Calculated properties

Task: estimate the binary-encounter-Bethe (BEB) theory on G0W0 levels//ωB97X-D3(BJ) result for gaseous Y(iPr-fmd)2 (name: bis(N,N'-diisopropylformamidinato)yttrium) (remark: not checked against measurements).
Answer: maximum total electron-impact ionization cross section 55.3 Å² and electron energy at which the ionization cross section peaks 71 eV

Q: What does binary-encounter-Bethe (BEB) theory on Hartree-Fock orbitals with an ωB97M-V threshold give for gaseous SiEtCl3 (name: trichloro(ethyl)silane) (remark: this method missed its lab check)?
A: The maximum total electron-impact ionization cross section is 16.7 Å².

Task: estimate the binary-encounter-Bethe (BEB) theory on G0W0 levels//ωB97X-D3(BJ) result for gaseous WOBr4 (name: tetrabromooxotungsten) (remark: not checked against measurements).
Answer: maximum total electron-impact ionization cross section 22.8 Å² and electron energy at which the ionization cross section peaks 65 eV

Q: What does binary-encounter-Bethe (BEB) theory on G0W0 levels//ωB97X-D3(BJ) give for gaseous W(C6H6)(CO)3 (name: (benzene)tricarbonyltungsten) (remark: not checked against measurements)?
A: The maximum total electron-impact ionization cross section is 30.0 Å² and the electron energy at which the ionization cross section peaks is 76 eV.

Q: What does binary-encounter-Bethe (BEB) theory on G0W0 levels//ωB97X-D3(BJ) give for gaseous MoClBr3 (name: tribromochloromolybdenum) (remark: not checked against measurements)?
A: The maximum total electron-impact ionization cross section is 21.0 Å² and the electron energy at which the ionization cross section peaks is 64 eV.

Task: estimate the binary-encounter-Bethe (BEB) theory on Hartree-Fock orbitals with an ωB97M-V threshold result for gaseous TeH(NEt2) (name: (diethylamido)hydridotellurium) (remark: this method missed its lab check).
Answer: maximum total electron-impact ionization cross section 18.2 Å²

Q: What does binary-encounter-Bethe (BEB) theory on G0W0 levels//ωB97X-D3(BJ) give for gaseous Co(C2Me2)(CO)2(NO) (name: (2-butyne)dicarbonyl(nitrosyl)cobalt) (remark: not checked against measurements; spin-contaminated)?
A: The maximum total electron-impact ionization cross section is 23.3 Å² and the electron energy at which the ionization cross section peaks is 90 eV.

Task: estimate the binary-encounter-Bethe (BEB) theory on Hartree-Fock orbitals with an ωB97M-V threshold result for gaseous SiH2(NMe2) (name: (dimethylamido)dihydridosilicon) (remark: this method missed its lab check).
Answer: maximum total electron-impact ionization cross section 11.8 Å²

Q: What does binary-encounter-Bethe (BEB) theory on G0W0 levels//ωB97X-D3(BJ) give for gaseous TiCl(OH)2 (name: chlorodihydroxotitanium) (remark: not checked against measurements)?
A: The maximum total electron-impact ionization cross section is 11.4 Å² and the electron energy at which the ionization cross section peaks is 80 eV.

Task: estimate the binary-encounter-Bethe (BEB) theory on Hartree-Fock orbitals with an ωB97M-V threshold result for gaseous Si(vinyl)2 (name: divinylsilicon) (remark: this method missed its lab check).
Answer: maximum total electron-impact ionization cross section 13.5 Å²

Q: What does binary-encounter-Bethe (BEB) theory on Hartree-Fock orbitals with an ωB97M-V threshold give for gaseous CaBr (name: calcium monobromide) (remark: this method missed its lab check)?
A: The maximum total electron-impact ionization cross section is 9.53 Å².

Task: estimate the binary-encounter-Bethe (BEB) theory on G0W0 levels//ωB97X-D3(BJ) result for gaseous Hf(NHMe)4 (name: tetrakis(methylamido)hafnium) (remark: not checked against measurements).
Answer: maximum total electron-impact ionization cross section 29.0 Å² and electron energy at which the ionization cross section peaks 72 eV

Q: What does binary-encounter-Bethe (BEB) theory on Hartree-Fock orbitals with an ωB97M-V threshold give for gaseous CrO2(OH)(OiPr) (name: hydroxo(isopropoxo)dioxochromium) (remark: not checked against measurements; its ionization threshold is unsure)?
A: The maximum total electron-impact ionization cross section is 15.4 Å² and the electron energy at which the ionization cross section peaks is 94 eV.

Task: estimate the binary-encounter-Bethe (BEB) theory on G0W0 levels//ωB97X-D3(BJ) result for gaseous CHBr (name: bromomethylene) (remark: this method missed its lab check; a ground state's spin is unsure).
Answer: maximum total electron-impact ionization cross section 6.64 Å²

Q: What does binary-encounter-Bethe (BEB) theory on Hartree-Fock orbitals with an ωB97M-V threshold give for gaseous SiF2(NCO) (name: difluoro(isocyanato)silicon) (remark: this method missed its lab check)?
A: The maximum total electron-impact ionization cross section is 7.90 Å².

Task: estimate the binary-encounter-Bethe (BEB) theory on Hartree-Fock orbitals with an ωB97M-V threshold result for gaseous GeF(dmamp) (name: (1-dimethylamino-2-methyl-2-propoxo)fluorogermanium) (remark: this method missed its lab check).
Answer: maximum total electron-impact ionization cross section 22.0 Å²